Task: estimate the r2SCAN+rVV10 result for LiNiN (space group P2_1/c) (remark: the magnetic order is undecided).
Answer: largest atomic magnetic moment 0.22 Bohr magnetons, spontaneous magnetization 0.00 T and energy by which FM order is favored over the best competing order -3 meV per magnetic atom

Task: estimate the HSEsol result for TlLaSe2 (space group Fm-3m).
Answer: calculated E_g 1.28 eV

Task: estimate the r2SCAN+D4 result for SiS2OF6 (space group P1) (remark: or more).
Answer: heaviest principal electron mass 50 m₀ and highest hole effective mass in any crystal direction 50 m₀

Task: estimate the HSEsol result for Rb2GeTe2S (space group C2/m).
Answer: magnetic moment 0.00 μB/atom